Simulation summary

HISS predicts that C on the O site near the a-SiO2/a-InGaZnO4 heterointerface (interface model 2) (z = 1.7 Å into amorphous SiO2, with z = 0 at interface 1) (remark: one site in one model; one charge is only metastable; the same calculation in HSE06 missed its lab check) has a (+1/0) charge transition level above the a-InGaZnO4 VBM of 3.76 eV.
TASK gives O vacancy with added S near the amorphous Al2O3/amorphous InGaZnO4 interface (z = 2.4 Å into amorphous InGaZnO4, with z = 0 at interface 1) (remark: one site in one model; a metastable level in HSE06; the glass itself may hold the carrier; includes a wider rearrangement of the stack; the same calculation in HSE06 missed its lab check) a (+4/+3) charge transition level above the a-InGaZnO4 VBM of 1.91 eV and a (+2/+1) charge transition level above the a-InGaZnO4 VBM of 1.65 eV.